Computed values

Within HISS, O vacancy with added S near the amorphous Al₂O₃/amorphous In₃GaZn₂O₈ interface (distance from interface 1 into the amorphous In₃GaZn₂O₈: 0.4 Å) (remark: one site in one model; a lower structure may be missing; not checked against measurements) is found to have a binding energy (positive if bound) relative to a free S atom (Fermi level at the CBM of amorphous In3GaZn2O8) of 3.44 eV. Within optB88-vdW//rev-vdW-DF2, the reaction SiH3OC(CH3)(CHC(CH3)(O))* → SiH2OC(CH3)(CHC(CH3)(O))* + H* on Ir(111) (remark: the same calculation in rev-vdW-DF2 missed its lab check; the barrier may be far too high, as the path may not begin at the reactant's lowest pose; it probably has a faster way to split; no saddle was found on the path; further bonds break past the saddle) is found to have an energy of the proposed path's top relative to the gas-phase reactant of -1.00 eV. Within RPBE//rev-vdW-DF2, the reaction 2 Ru(dmbd)(CO)3(g) + 3 SiCl4(g) + 4 H2(g) → Ru2Si3(s) + 4 CH3CCH(g) + 6 CO(g) + 12 HCl(g) (dmbd: 2,3-dimethylbutadiene) (remark: this method missed its lab check, putting depositions too far uphill) is found to have an electronic reaction energy of 17.06 eV, a reaction free energy with each gas at 1 bar (200 °C) of 6.38 eV, a reaction free energy with each gas at 1 bar (300 °C) of 4.37 eV and a reaction free energy with each gas at 1 bar (400 °C) of 2.38 eV. Within r²SCAN on r²SCAN+rVV10 geometries, a surface Al atom (bonded to 6 Ru and 2 Al, and to O of the adsorbate; 0.1 Å above the adsorbate-free surface's top heavy atom) beside intact adsorbed Ti(OMe)4 on bare RuAl(110) (coverage 1.00 per nm²) is found to have a Bader charge of Al (ground state) of 1.98 e and a Bader charge of Al (with the core hole, counting its charge) of 0.77 e. Within r²SCAN+rVV10, an F atom (bonded to B, and to Al of the surface; one of 2 alike) of intact adsorbed BF3 on amorphous Al2O3 with 7.2 F per nm² (coverage 0.90 per nm²) (remark: one small patch, and a learned potential made the glass; the surface is metastable, as it has a lower form; a bond of the surface opens) is found to have a bond length F-B of 1.45 Å, a bond length F-Al (to the surface) of 1.96 Å and a height above the adsorbate-free surface's top heavy atom of -1.5 Å. Within RPBE//rev-vdW-DF2, the reaction CCHCHCHC* → CHCHCHC* + C* on Si-terminated ZrSi2(021) (axes c < a < b) (remark: not checked against measurements) is found to have a reaction energy (each species adsorbed separately) of -0.19 eV. ZrAu₃ in Pmmn (cell chosen so that a < b) was studied in TASK (remark: not checked against measurements), where its product ρλ of resistivity and mean free path (constant mean free path, along a) equals 16.5 ×10⁻¹⁶ Ω m², its product ρλ of resistivity and mean free path (constant mean free path, along b) equals 9.35 ×10⁻¹⁶ Ω m², its product ρλ of resistivity and mean free path (constant mean free path, along c) equals 19.5 ×10⁻¹⁶ Ω m² and its product ρλ of resistivity and mean free path (constant mean free path, averaged over directions) equals 13.7 ×10⁻¹⁶ Ω m². Within PBEsol ΔSCF on HSE06 geometries, a Si atom (bonded to 4 Si at 2.33 to 2.38 Å; 3.8 Å from the defect's centre; 8.5 Å into the Si from the interface) at a Si vacancy (charge -1; spin moment 1 μB; 6.7 Å into the Si from the interface) in a stack of SiO₂/Si(110) stack (remark: atoms' shifts narrowly missed their lab check; one small model of the interface; the mean of any spin-split line; the frozen core made Si's shifts 12% too large in test molecules) is found to have a core-level Si 2p binding-energy shift (relative to the same atom without the defect) of -0.39 eV. Within HSE06 on r²SCAN geometries, an O atom (bonded to 1 In, 1 Ga and 2 Zn; 2.67 Å from the defect) at interstitial H (charge +1; as a hydroxyl; nearest metals Ga at 2.4 Å, Zn at 2.4 Å, In at 3.1 Å, Ga at 3.3 Å and Ga at 3.3 Å) in low-density a-InGaZnO₄ model with ρ = 5.24 g·cm⁻³ (remark: such values missed their lab check; a learned potential made the glass) is found to have a quadrupole coupling C_Q of ¹⁷O of 3.03 MHz. SiH2I2 adsorbed on H-capped silicon (100)-(2×1) surface, one H on each atom of the dimers (lateral cell area 1.18 nm², under 10 Pa of gas) was studied in transition-state theory on HSE06-D3(BJ)//r²SCAN+rVV10 (remark: not checked against measurements), where its log10 of the equilibrium fractional coverage by the intact molecule, ignoring reactions (250 °C) equals -7.9. the abstraction Ga(CH₃)₃(g) + H(g) → Ga(CH₂)(CH₃)₂(g) + H₂(g) was studied in r²SCAN-D4//ωB97X-D3(BJ), where its reaction enthalpy at 298 K equals -31.0 kJ/mol. A defect pair of Si-site B and C-site F (B(Si)–F(C)) in 4H-SiC (4H polytype, charge +2, on the Si site with 4 C at 1.88 to 1.89 Å and the C site with 4 Si at 1.88 to 1.90 Å, atom: B with 3 C at 1.63 to 1.64 Å, part of the defect) was studied in PBEsol ΔSCF on r²SCAN geometries (remark: such values missed their lab check, which had only other elements), where its core-level B 1s binding-energy shift (relative to B on Si's site at charge -1) equals 1.44 eV. the bond scission of adsorbed N(CH₃)₃ that gives CH₃N(CH₂)CH₃* and H* on cobalt (0001) was studied in harmonic transition-state theory on optB88-vdW//rev-vdW-DF2 (remark: the same calculation in rev-vdW-DF2 missed its lab check on barriers), where its log10 of the forward rate constant in s⁻¹ (200 °C) equals 4.1, its log10 of the forward rate constant in s⁻¹ (300 °C) equals 5.6, its log10 of the forward rate constant in s⁻¹ (400 °C) equals 6.7, its log10 of the backward rate constant in s⁻¹ (300 °C, per site at unit coverages) equals 4.8 and its log10 of the reaction probability per collision from the gas (300 °C) equals -2.2. Within transition-state theory on rev-vdW-DF2//r²SCAN+rVV10, the reaction F* + aniline → NHPh* + HF on amorphous SiO2 with 4.1 F per nm² (1.45 nm² cell, gas at 10 Pa) (remark: not checked against measurements; one patch of a glass that a learned potential made; the slab has a lower form) is found to have a Arrhenius activation energy of desorption of the gaseous product (250 °C) of 0.24 eV and a log10 of the rate constant of desorption of the gaseous product in s⁻¹ (250 °C) of 12.8. The reaction Ru(chd)(CO)3 → RuC9H8O3* (in which its C bonds to the surface's O; Ru(chd)(CO)3 = tricarbonyl(1,3-cyclohexadiene)ruthenium) on monoclinic ZrO₂(-111), hydroxylated (4.5 bridging OH per nm²) (lateral cell area 1.33 nm², under 10 Pa of gas) was studied in transition-state theory on r²SCAN+rVV10 (remark: this method missed its lab check on sticking probabilities; the product can fall back, so it assumes a further step that takes 1 s; with estimated vibrations), where its log10 of the net rate per site in s⁻¹, ignoring competing reactions (150 °C) equals -9.8, its log10 of the net rate per site in s⁻¹, ignoring competing reactions (250 °C) equals -11.0, its log10 of the net rate per site in s⁻¹, ignoring competing reactions (350 °C) equals -11.9 and its log10 of the net rate per site in s⁻¹, ignoring competing reactions (450 °C) equals -12.5. an ordinary bond between two Si atoms near the boundary between SiO₂ and Si₀.₇₅Ge₀.₂₅(001) epitaxially strained to Si (1.6 Å into the Si0.75Ge0.25 from interface 1, total charge 0, reaction: Si-Si + HF → Si-F + H-Si) was studied in HSE06 + transition-state theory with a kT/h prefactor (remark: one path at one site in one model; the products have a lower arrangement; not checked against measurements), where its log10 of the zero-point-corrected reverse rate per second (at 125 °C) equals -7.2 and its log10 of the zero-point-corrected reverse rate per second (at 400 °C) equals 1.3.